Simulation summary

[r²SCAN] barium titanate (P4mm, #99), tetragonal perovskite structure, in shear on (010) along [100], other stresses relaxed (remark: in r2SCAN the structure is unstable, or nearly so, even before it's strained): true shear stress (at 1.4% shear strain) = 1.82 GPa, true shear stress (at 3.5% shear strain) = 4.55 GPa, true shear stress (at 7% shear strain) = 9.11 GPa, true shear stress (at 10.5% shear strain) = 13.6 GPa, true shear stress (at 14% shear strain) = 18.1 GPa, true shear stress (at 17.5% shear strain) = 22.1 GPa
[GGA-PBEsol] tantalum nitride (Fm-3m, #225), in shear on (111) along [11-2], other stresses relaxed (remark: in r2SCAN the structure is unstable, or nearly so, even before it's strained): true shear stress (at 14% shear strain) = 9.15 GPa
[r²SCAN] silicon (Fd-3m, #227), ordered alloy formed by replacing 1 out of every 8 Si atoms with Ge, neutral Si7Ge cell of symmetry P-43m, in shear on (111) along [11-2], other stresses relaxed: true shear stress (at 42% shear strain) = 8.82 GPa, true shear stress (at 45.5% shear strain) = 8.15 GPa
[r²SCAN] aluminum (Fm-3m, #225), in shear on (111) along [11-2], other stresses relaxed (remark: past the first instability in r2SCAN): true shear stress (at 17.5% shear strain) = 4.09 GPa, true shear stress (at 19% shear strain) = 4.15 GPa, true shear stress (at 21% shear strain) = 4.07 GPa, true shear stress (at 24.5% shear strain) = 3.64 GPa
[GGA-PBEsol] InP (F-43m), in shear on (110) along [001], other stresses relaxed: true shear stress (at 1.4% shear strain) = 0.60 GPa, true shear stress (at 3.5% shear strain) = 1.51 GPa, true shear stress (at 7% shear strain) = 3.00 GPa, true shear stress (at 10.5% shear strain) = 4.52 GPa, true shear stress (at 14% shear strain) = 6.02 GPa, true shear stress (at 17.5% shear strain) = 7.46 GPa
[r²SCAN] germanium (Fd-3m, #227), in shear on (111) along [1-10], other stresses relaxed: true shear stress (at 1.4% shear strain) = 0.65 GPa, true shear stress (at 3.5% shear strain) = 1.63 GPa, true shear stress (at 7% shear strain) = 3.17 GPa, true shear stress (at 10.5% shear strain) = 4.56 GPa, true shear stress (at 14% shear strain) = 5.65 GPa, true shear stress (at 17.5% shear strain) = 6.39 GPa
[r²SCAN] silicon carbide (P63mc, #186), 4H polytype, in shear on (10-10) along [0001], other stresses relaxed: true shear stress (at 21% shear strain) = 32.4 GPa, true shear stress (at 24.5% shear strain) = 35.7 GPa, true shear stress (at 28% shear strain) = 37.9 GPa, true shear stress (at 29.8% shear strain) = 38.0 GPa
[RPBE] aluminum nitride (P63mc, #186), ordered alloy formed by replacing 1 out of every 4 Al atoms with Ga, wurtzite structure, neutral Al3GaN4 cell of symmetry P3m1, Ga fills whole (0001) planes, in shear on (10-10) along [-12-10], other stresses relaxed: true shear stress (at 1.4% shear strain) = 1.63 GPa, true shear stress (at 3.5% shear strain) = 4.04 GPa, true shear stress (at 7% shear strain) = 7.87 GPa, true shear stress (at 10.5% shear strain) = 11.3 GPa, true shear stress (at 14% shear strain) = 14.2 GPa, true shear stress (at 17.5% shear strain) = 16.4 GPa
[r²SCAN] iron (Im-3m, #229), in shear on (112) along [-1-11], other stresses relaxed (remark: functionals differ widely for this metal): true shear stress (at 1.4% shear strain) = 0.68 GPa, true shear stress (at 3.5% shear strain) = 1.62 GPa, true shear stress (at 7% shear strain) = 2.65 GPa, true shear stress (at 10.5% shear strain) = 3.28 GPa, true shear stress (at 14% shear strain) = 4.03 GPa, true shear stress (at 17.5% shear strain) = 4.46 GPa
[r²SCAN] tungsten (Im-3m, #229), under a constant hydrostatic pressure of 8 GPa, in shear on (112) along [-1-11], other stresses relaxed, stress and strain counted from the hydrostatic state: true shear stress (at 19.2% shear strain) = 20.0 GPa, true shear stress (at 21% shear strain) = 19.4 GPa
[GGA-PBEsol] copper (Fm-3m, #225), in shear on (111) along [11-2], other stresses relaxed: true shear stress (at 1.4% shear strain) = 0.52 GPa, true shear stress (at 3.5% shear strain) = 1.19 GPa, true shear stress (at 7% shear strain) = 1.98 GPa, true shear stress (at 10.5% shear strain) = 2.41 GPa, true shear stress (at 12.2% shear strain) = 2.48 GPa, true shear stress (at 14% shear strain) = 2.49 GPa
[r²SCAN] nickel monoaluminide (Pm-3m, #221), in shear on (123) along [-1-11], other stresses relaxed: true shear stress (at 36.8% shear strain) = 8.51 GPa, true shear stress (at 38.5% shear strain) = 8.47 GPa, true shear stress (at 42% shear strain) = 8.46 GPa, true shear stress (at 45.5% shear strain) = 8.27 GPa
[r²SCAN] C (Fd-3m), ordered alloy with Ga on 1 of 16 C sites, neutral C15Ga cell of symmetry F-43m, in shear on (111) along [11-2], other stresses relaxed: true shear stress (at 1.4% shear strain) = 3.65 GPa, true shear stress (at 3.5% shear strain) = 9.46 GPa, true shear stress (at 7% shear strain) = 19.6 GPa, true shear stress (at 10.5% shear strain) = 29.3 GPa, true shear stress (at 14% shear strain) = 38.3 GPa, true shear stress (at 17.5% shear strain) = 46.0 GPa
[GGA-PBEsol] ceria (Fm-3m, #225), fluorite-type structure, in shear on (001) along [110], other stresses relaxed: true shear stress (at 21% shear strain) = 10.1 GPa
[GGA-PBEsol] boron nitride (F-43m, #216), in shear on (111) along [11-2], other stresses relaxed: true shear stress (at 21% shear strain) = 52.7 GPa, true shear stress (at 24.5% shear strain) = 57.8 GPa, true shear stress (at 28% shear strain) = 62.0 GPa, true shear stress (at 31.5% shear strain) = 65.3 GPa, true shear stress (at 35% shear strain) = 67.7 GPa, true shear stress (at 35.9% shear strain) = 67.7 GPa
[RPBE] ruthenium aluminide (Pm-3m, #221), in shear on (112) along [-1-11], other stresses relaxed: true shear stress (at 1.4% shear strain) = 1.23 GPa, true shear stress (at 3.5% shear strain) = 3.05 GPa, true shear stress (at 7% shear strain) = 5.96 GPa, true shear stress (at 10.5% shear strain) = 8.65 GPa, true shear stress (at 14% shear strain) = 11.0 GPa, true shear stress (at 17.5% shear strain) = 13.0 GPa
[r²SCAN] hafnium nitride (Fm-3m, #225), in shear on (001) along [110], other stresses relaxed: true shear stress (at 1.4% shear strain) = 1.87 GPa, true shear stress (at 3.5% shear strain) = 4.72 GPa, true shear stress (at 7% shear strain) = 9.46 GPa, true shear stress (at 10.5% shear strain) = 14.3 GPa, true shear stress (at 14% shear strain) = 19.2 GPa, true shear stress (at 17.5% shear strain) = 23.6 GPa
[RPBE] zinc oxide (P63mc, #186), wurtzite structure, in shear on (11-22) along [-1-123], other stresses relaxed: true shear stress (at 1.4% shear strain) = 0.65 GPa, true shear stress (at 3.5% shear strain) = 1.63 GPa, true shear stress (at 7% shear strain) = 3.17 GPa, true shear stress (at 10.5% shear strain) = 4.59 GPa, true shear stress (at 14% shear strain) = 5.83 GPa, true shear stress (at 17.5% shear strain) = 6.83 GPa
[GGA-PBEsol] lanthanum oxide (P-3m1, #164), A-type structure, in shear on (10-11) along [-12-10], other stresses relaxed (remark: the indices depend on the axes' setting, which may be turned 180° about c from the usual one): true shear stress (at 1.4% shear strain) = 0.32 GPa, true shear stress (at 3.5% shear strain) = 0.78 GPa, true shear stress (at 7% shear strain) = 1.57 GPa, true shear stress (at 10.5% shear strain) = 2.37 GPa, true shear stress (at 14% shear strain) = 3.14 GPa, true shear stress (at 17.5% shear strain) = 3.77 GPa
[RPBE] Al2O3 (R-3c), corundum-type structure, in shear on (01-12) along [01-1-1], other stresses relaxed: true shear stress (at 21% shear strain) = 30.0 GPa, true shear stress (at 24.5% shear strain) = 32.1 GPa, true shear stress (at 25.4% shear strain) = 32.1 GPa
[RPBE] niobium nitride (Fm-3m, #225), in shear on (111) along [11-2], other stresses relaxed (remark: in r2SCAN the structure is unstable, or nearly so, even before it's strained): true shear stress (at 11.4% shear strain) = 10.5 GPa, true shear stress (at 12.2% shear strain) = 9.45 GPa, true shear stress (at 14% shear strain) = 9.89 GPa
[r²SCAN] HfO2 (P21/c), baddeleyite structure, axes a < b < c, β = 100°, in shear on (110) along [001], other stresses relaxed: true shear stress (at 1.4% shear strain) = 1.31 GPa, true shear stress (at 3.5% shear strain) = 3.26 GPa, true shear stress (at 7% shear strain) = 6.46 GPa, true shear stress (at 10.5% shear strain) = 9.44 GPa, true shear stress (at 12.2% shear strain) = 10.6 GPa, true shear stress (at 13.1% shear strain) = 11.0 GPa
[GGA-PBEsol] tungsten disilicide (I4/mmm, #139), C11b structure, under a constant hydrostatic pressure of 8 GPa, in shear on (110) along [1-11], other stresses relaxed, stress and strain counted from the hydrostatic state: true shear stress (at 21% shear strain) = 30.8 GPa, true shear stress (at 24.5% shear strain) = 31.5 GPa, true shear stress (at 28% shear strain) = 30.6 GPa
[GGA-PBEsol] lithium tantalate (R3c, #161), LiNbO3-type structure, in shear on (11-20) along [1-100], other stresses relaxed: true shear stress (at 1.4% shear strain) = 1.25 GPa, true shear stress (at 3.5% shear strain) = 3.09 GPa, true shear stress (at 7% shear strain) = 5.99 GPa, true shear stress (at 10.5% shear strain) = 8.54 GPa, true shear stress (at 14% shear strain) = 10.5 GPa
[GGA-PBEsol] Ti (P63/mmc), in shear on (0001) along [2-1-10], other stresses relaxed (remark: in r2SCAN the structure is unstable, or nearly so, even before it's strained; sensitive to the electronic smearing): true shear stress (at 19.2% shear strain) = 5.06 GPa, true shear stress (at 21% shear strain) = 4.83 GPa
[RPBE] GaAs (F-43m), ordered alloy with Mg on 1 of 8 Ga sites, neutral Ga7MgAs8 cell of symmetry F-43m, in shear on (111) along [11-2], other stresses relaxed: true shear stress (at 35% shear strain) = 3.89 GPa
[RPBE] lithium niobate (R3c, #161), LiNbO3-type structure, in shear on (0001) along [-1100], other stresses relaxed: true shear stress (at 1.4% shear strain) = 0.37 GPa, true shear stress (at 3.5% shear strain) = 1.07 GPa, true shear stress (at 7% shear strain) = 2.68 GPa, true shear stress (at 10.5% shear strain) = 4.24 GPa, true shear stress (at 12.2% shear strain) = 4.68 GPa
[r²SCAN] Mo (Im-3m), under a constant hydrostatic tension of 2 GPa, in shear on (112) along [-1-11], other stresses relaxed, stress and strain counted from the hydrostatic state: true shear stress (at 17.5% shear strain) = 16.2 GPa, true shear stress (at 19.2% shear strain) = 16.0 GPa, true shear stress (at 21% shear strain) = 15.2 GPa
[GGA-PBEsol] Ag (Fm-3m), in shear on (001) along [100], other stresses relaxed: true shear stress (at 1.4% shear strain) = 0.71 GPa, true shear stress (at 3.5% shear strain) = 1.73 GPa, true shear stress (at 7% shear strain) = 3.13 GPa, true shear stress (at 8.8% shear strain) = 3.50 GPa, true shear stress (at 10.5% shear strain) = 3.67 GPa, true shear stress (at 12.2% shear strain) = 3.58 GPa
[r²SCAN] calcium fluoride (Fm-3m, #225), fluorite-type structure, in shear on (001) along [100], other stresses relaxed: true shear stress (at 1.4% shear strain) = 0.49 GPa, true shear stress (at 3.5% shear strain) = 1.23 GPa, true shear stress (at 7% shear strain) = 2.46 GPa, true shear stress (at 10.5% shear strain) = 3.70 GPa, true shear stress (at 14% shear strain) = 4.91 GPa, true shear stress (at 17.5% shear strain) = 6.12 GPa
[GGA-PBEsol] gallium nitride (P63mc, #186), ordered alloy formed by replacing 1 out of every 6 Ga atoms with Al, wurtzite structure, neutral Ga5AlN6 cell of symmetry P31m, in shear on (10-10) along [-12-10], other stresses relaxed: true shear stress (at 1.4% shear strain) = 1.52 GPa, true shear stress (at 3.5% shear strain) = 3.81 GPa, true shear stress (at 7% shear strain) = 7.47 GPa, true shear stress (at 10.5% shear strain) = 10.8 GPa, true shear stress (at 14% shear strain) = 13.8 GPa, true shear stress (at 17.5% shear strain) = 16.1 GPa
[r²SCAN] silica (P3121, #152), α-quartz structure, in shear on (10-11) along [-12-10], other stresses relaxed (remark: the indices depend on the axes' setting, which may be turned 180° about c from the usual one): true shear stress (at 1.4% shear strain) = 0.82 GPa, true shear stress (at 3.5% shear strain) = 2.02 GPa, true shear stress (at 7% shear strain) = 4.02 GPa, true shear stress (at 10.5% shear strain) = 5.98 GPa, true shear stress (at 14% shear strain) = 7.93 GPa, true shear stress (at 17.5% shear strain) = 9.92 GPa